Calculations on Mg4Cu2AuGe in C2/m with PET-OMat-S (machine-learned potential) yield a ΔE_mix vs. R-3m Mg4Au3Ge and R-3m Mg4Cu3Ge of -8.830 meV/atom.